## LiIrS2 (P-3m1)
GW (G₀W₀@HSE06) results
computed band gap: 2.30 eV

## Ag2GeSTe2 (Cmc2_1, No. 36), ε_[100] = +1.6%, uniaxial
r2SCAN results
lattice constant a: 13.40 Å
lattice constant b: 7.342 Å
lattice constant c: 6.830 Å
density: 5.688 g/cm³
mean distance to the nearest neighbour: 2.473 Å
shortest distance from Ag to its first shell of neighbours: 2.548 Å

## InSnCrCl6 (P3, No. 143)
r2SCAN+rVV10 results
remark: without LO-TO splitting
top optical phonon: 337 cm-1

## PtAu (R-3m, No. 166)
TPSS results
volume: 16.3 Å³/atom

## Sr2Ti2Sb2OF2 (I4/mmm, No. 139), +1% isotropic strain within the (001) plane
TPSS results
density of states within about 0.2 eV of the Fermi level: 0.421 states/eV per atom

## HfFeRhIn (F-43m, No. 216), using the HfFeRhAl cell parameters
r2SCAN results
bulk modulus: 284 GPa

## Sr2NiSeO6 (I4/m, No. 87), using the Sr2NiTeO6 cell parameters
r2SCAN results
net moment: 0.20 μB/atom

## ordered AlP0.625As0.375 (Pm, No. 6)
LDA results
computed smallest direct gap: 1.297 eV